Computed values

Calculations on O interstitial near the amorphous HfO2/amorphous Al2O3 interface (3.1 Å into the amorphous HfO2 from interface 1, bonded to 2 Hf + 1 O at charge +2, bonded to 3 Hf at charge -2) with DFT-HSE06 (remark: one site in one model; a metastable level; includes a wider rearrangement of the stack; the defect moves or rebonds away from this site; not converged with the cell's size; this method missed its lab check) yield a transition level above valence band of amorphous Al2O3 (-1/-2) of 1.29 eV and a transition level below conduction band of amorphous Al2O3 (-1/-2) of 4.15 eV. With DFT-r2SCAN, we obtain for Pca2₁ ZrO2 with 6.25% In on cation sites, compensated by vacancies on 1.56% of O sites ((001) film at 0% biaxial strain, one quasi-random Zr30In2O63 cell, uniform polarization reversal with oxygen crossing the cation planes, through Pbcm) (remark: not checked against measurements) a switching barrier of 157.1 meV per formula unit, an energy of the reversed state relative to the start, with the dopants left in place of 10.9 meV per formula unit and a spontaneous polarization (half the charge switched along c) of 68.4 μC/cm². With optB88-vdW//rev-vdW-DF2, we obtain for HCOO adsorbed on Rh(111) precovered with 1.3 (Cp) per nm² (1.57 nm² cell) (remark: the same calculation in rev-vdW-DF2 missed its lab check on clean surfaces) a formation energy (against H2O(g), CH4(g) and H2(g)) of 0.84 eV. Calculations on a pair made of a H interstitial defect and a missing O atom in α-quartz silica (net spin 0 μB at charge +1 and 1 μB at charge 0) with DFT-r2SCAN (remark: one charge is never the lowest (negative U)) yield a mass-weighted displacement ΔQ between the charge states (+1/0) of 9.18 amu^½ Å and a largest displacement of an atom between the charge states (+1/0) of 0.81 Å. Calculations on a Mo atom (in ClMoO2; bonded to 2 O and Cl, and to N and O of the surface) of the adsorbed product of the step N-H* + MoO2Cl2 → N-MoO2Cl* + HCl on aminated monoclinic HfO2(001) with 3.8 × 10¹⁴ cm⁻² bridging NH2 and 3.8 × 10¹⁴ cm⁻² bridging OH (coverage 0.95 per nm²) with r²SCAN on r²SCAN+rVV10 geometries (remark: the surface is metastable, as it has a lower form; the product may have lower forms) yield a Bader charge of Mo (ground state) of 2.54 e. With HSE06+D3(BJ)//r²SCAN+rVV10, we obtain for an isolated Re atom on Cl–Si(111) with one Cl bonded to every outermost Si atom (remark: the same calculation in r2SCAN+rVV10 missed its lab check on metal adatoms; the program warned about an electronic state) an adsorption energy from the free atom (negative if bound) of -3.446 eV. Calculations on an O atom (bonded to 1 In, 1 Ga and 1 Zn; 2.77 Å from the defect) at interstitial H (charge +1; as a hydroxyl; nearest metals Zn at 2.5 Å, Zn at 2.6 Å, Ga at 3.3 Å, Zn at 3.4 Å and In at 3.4 Å) in amorphous InGaZnO4 of low density (5.24 g/cm³) with LAK on r²SCAN geometries (remark: such values missed their lab check; a learned potential made the glass; includes a lasting rearrangement of the glass) yield a quadrupole coupling C_Q of ¹⁷O of 5.10 MHz. With ωB97M-V//ωB97X-D3(BJ), we obtain for gaseous Ni(CH3O)2 a ground-state spin multiplicity of 3. With G0W0@ωB97X-D3(BJ)//ωB97X-D3(BJ), we obtain for gaseous BEt3 (name: triethylborane) (remark: not checked against measurements) a binding energy of occupied level 8 (counted from the highest, with levels of like energy grouped) of 20.2 eV, a binding energy of occupied level 9 (counted from the highest, with levels of like energy grouped) of 20.7 eV, a binding energy of occupied level 10 (counted from the highest, with levels of like energy grouped) of 23.8 eV and a binding energy of occupied level 11 (counted from the highest, with levels of like energy grouped) of 24.4 eV. With RPBE//rev-vdW-DF2, we obtain for cyclo[CH(O)CHCHCHCHCH]* → C6H6* + O* on Ir(100) (remark: not checked against measurements) a reaction energy (each species adsorbed separately) of -1.25 eV. Calculations on a pair made of a Zr dopant on a La site and a F dopant on an O site in hexagonal lanthanum oxide (P-3m1) (charge -1, spin 1/2, on the O site with 6 La at a mean 2.73 Å, about C1 symmetry, nucleus: O with 4 La at 2.31 to 2.38 Å, 2.38 Å from the atom with the most spin) with r²SCAN on HSE06 geometries (remark: the cell is far too small for this state) yield a quadrupole coupling eQVzz/h of ¹⁷O of 0.86 MHz and a net spin on the atom (in its Voronoi cell) of 0.067 electrons. With PBEsol (partly with r²SCAN force constants) + T-matrix and Boltzmann transport, we obtain for a Re dopant on a Mg site in magnesium oxide (Fm-3m) (charge -1, no free-carrier scattering, 1e20 defects/cm³) (remark: the same calculation in r2SCAN missed its lab check on dopants that give free carriers; the defect's scattering is probably a little low) a lattice thermal conductivity at 300 K (free paths limited by boundaries to 20 nm) of 15.2 W/(m K), a lattice thermal conductivity at 300 K (free paths limited by boundaries to 100 nm) of 21.4 W/(m K) and a lattice thermal conductivity at 300 K (free paths limited by boundaries to 1000 nm) of 26.5 W/(m K). Calculations on a Mg interstitial defect in argutite (germanium dioxide) (charge +2) with DFT-HSE06 yield a distance from Mg to O (the 2 nearest O) of 1.84 Å, a stretching force constant between Mg and O (the 2 nearest O) of 14.4 eV/Å², a distance from Mg to O (the 3rd to 6th nearest O) of 2.03 Å and a stretching force constant between Mg and O (the 3rd to 6th nearest O) of 3.3 eV/Å². Calculations on C on O's site next to Zn on Al's site in alpha-Al2O3 (R-3c) (charge +1, C1 symmetry) with HSE06 at r²SCAN's lattice yield a mean distance from C to 2 O neighbours (for the defect's C) of 1.530 Å. With transition-state theory on r²SCAN+rVV10 with PBEsol's prefactor, we obtain for a single Pt adatom at a close-packed step of Nb(110) (remark: this method missed its lab check on barriers; the program warned about an electronic state; the slab's magnetism may be an artefact) a rate per path of descending the step by a hop (25 °C) of 4.8e-07 s⁻¹, a rate per path of descending the step by a hop (100 °C) of 0.0024 s⁻¹, a rate per path of descending the step by a hop (250 °C) of 39 s⁻¹ and a rate per path of descending the step by a hop (400 °C) of 8400 s⁻¹. Calculations on an O atom (bonded to 2 In and 2 Zn; to 1 In and 3 Zn without the defect; 2.88 Å from the defect) at an O vacancy (charge +2; the missing O was bonded to 2 In, 1 Ga and 1 Zn; nearest metals In at 1.9 Å, Ga at 2.0 Å, In at 2.6 Å, In at 2.9 Å and Zn at 3.2 Å) in In-Ga-Zn oxide (amorphous, 3:1:2 metal atomic ratio) with HSE06 on r²SCAN geometries (remark: such values missed their lab check; a learned potential made the glass; includes a lasting rearrangement of the glass) yield a quadrupole coupling C_Q of ¹⁷O of -2.02 MHz. Calculations on a pair made of a missing Ga atom and a Se dopant on an As site in cubic gallium arsenide (charge 0, spin 1, about Cs symmetry, nucleus: Se with 3 Ga at 2.47 to 2.48 Å, part of the defect, 3.89 Å from the atom with the most spin) with DFT-HSE06 (remark: the ground state is unsure; rough, as it's sensitive to the k-mesh; the isotropic part lacks core polarization; in a test radical the isotropic part was over 25% off the all-electron value) yield a principal ⁷⁷Se hyperfine value (smallest in size) of -1.79 MHz, a principal ⁷⁷Se hyperfine value (middle in size) of -5.32 MHz and a principal ⁷⁷Se hyperfine value (largest in size) of -8.31 MHz. With HSE06 on r²SCAN geometries, we obtain for an In atom (bonded to 5 O; 2.90 Å from the defect) at interstitial H (charge +1; as a hydroxyl; nearest metals In at 2.5 Å, In at 2.7 Å, Ga at 2.7 Å, In at 2.7 Å and In at 2.9 Å) in amorphous In-Ga oxide (In:Ga = 2:1) (remark: such values missed their lab check, which had only other elements; a learned potential made the glass) a quadrupole coupling C_Q of ¹¹⁵In of -287 MHz. With DFT-r2SCAN, we obtain for an O atom (bonded to 2 Ga and 1 Zn at 1.87 to 1.96 Å) in In-Ga-Zn oxide (amorphous, 1:3:2 metal atomic ratio) (defect-free, quenched sample 6) (remark: such values missed their lab check; a learned potential made the glass) a quadrupole coupling C_Q of ¹⁷O of 4.47 MHz and a field-gradient asymmetry η of 0.63. Calculations on a Cl atom (bonded to Ti of the surface) of reacted SiH3Cl (split into SiH3 (on N and Ti) and Cl (on Ti)) on clean TiN(100) slab (coverage 0.86 per nm²) with r²SCAN ΔSCF on r²SCAN+rVV10 geometries (remark: its lab check passed, but had no case like this; other products may be lower) yield a core-level Cl 2p3/2 binding energy (from the Fermi level, calibrated to one measured line) of 198.75 eV. Calculations on a Zr atom (bonded to 7 O at 2.10 to 2.35 Å; 3.8 Å from the defect's centre; 1.3 Å into the orthorhombic Hf0.5Zr0.5O2 from the interface) at an O vacancy with added N (charge +5; 1.4 Å into the amorphous SiO2 from the interface) in a stack of Hf0.5Zr0.5O2 (orthorhombic, (100) orientation) on SiO2 (amorphous) with HSE06 ΔSCF (remark: atoms' shifts narrowly missed their lab check; one small model of the interface; the alloy is an ordered stand-in; includes a wider rearrangement of the stack; atoms move off their sites) yield a core-level Zr 3d binding-energy shift (relative to the mean line inside the orthorhombic Hf0.5Zr0.5O2 without the defect) of 1.47 eV. Calculations on the reaction SiHCl3(g) → SiHCl2* + Cl* (dissociative adsorption) at the two atoms of one dimer (bare Si and bare Si) on otherwise H-terminated 3C-SiC(001)-(2×1) surface (1.52 nm² cell) with r²SCAN+rVV10 yield a zero-point correction to the activation barrier (from the adsorbed state) of -0.01 eV, a zero-point correction to the transition-state energy (relative to the separated reactants) of 0.01 eV, a zero-point correction to the adsorption energy before reaction of 0.02 eV and a zero-point correction to the reaction energy (from the separated reactants to the product) of 0.06 eV. With DFT-PBEsol, we obtain for S on Ag's site at the 1/2⟨110⟩ edge dislocation in Ag (Fm-3m) (Burgers vector 1/2⟨110⟩, line along ⟨112⟩, glide plane (111), one defect per 9.9 Å of line) (remark: the same calculation in r2SCAN missed its lab check) a binding energy to the dislocation (positive if they attract) of 0.21 eV. With PBEsol on HSE06 geometries, we obtain for a pair made of a Zn dopant on an Al site and an O dopant on a N site in 2H-aluminum nitride (charge +1, spin 1/2, about Cs symmetry, nucleus: Zn with 3 N at 1.92 to 2.13 Å and 1 O at 2.15 Å, part of the defect, 2.13 Å from the atom with the most spin) (remark: the isotropic part lacks core polarization) an isotropic ⁶⁷Zn hyperfine coupling a of -24.4 MHz and an axial ⁶⁷Zn hyperfine coupling b (A∥ = a + 2b) of 7.06 MHz.